Within LAK on r2SCAN geometries, an In atom (bonded to 5 O; to 6 O without the defect; 2.40 Å from the defect) at an O vacancy (charge +2; the missing O was bonded to 2 In and 1 Ga; nearest metals In at 2.2 Å, Ga at 2.3 Å, In at 2.4 Å, In at 3.3 Å and Ga at 3.6 Å) in a-InGaZnO$_4$ (low density, 5.53 g/cc) (remark: such values missed their lab check, which had only other elements; a learned potential made the glass) is found to have a ¹¹⁵In C_Q of -185 MHz.